Calculated properties

r2SCAN ΔSCF on r2SCAN+rVV10 geometries gives a surface Mo atom (bonded to 10 Mo, and to 2 C of the adsorbate; level with the adsorbate-free surface's top heavy atom) beside intact adsorbed (2,4-dimethylpentadienyl)(ethylcyclopentadienyl)ruthenium on pristine Mo(110) (θ = 0.89 nm⁻²) (remark: its lab check passed, but had no case like this; partly dissociated, with a bond stretched by over 18%) an E_B(Mo 3d5/2) (E_F = 0, calibrated to one experimental line) of 227.60 eV, a ΔBE(Mo 3d5/2) vs. the substrate peak of -0.29 eV, an initial-state term of ΔE_B(Mo 3d5/2) relative to the substrate line of -0.29 eV and a screening component of the substrate-referenced molybdenum 3d5/2 binding-energy shift of 0.00 eV.